First-principles data

Rh(acac)3 adsorbed on Rh(111) precovered with 5.1 H per nm², 1.57 nm² cell, acac: acetylacetonate by rev-vdW-DF2 → shortest bond from adsorbate C to surface Rh 2.15 Å, shortest bond from adsorbate O to surface Rh 2.03 Å, longest C-C bond length within the adsorbate 1.52 Å, longest Rh-O bond length within the adsorbate 2.08 Å, longest C-O bond length within the adsorbate 1.41 Å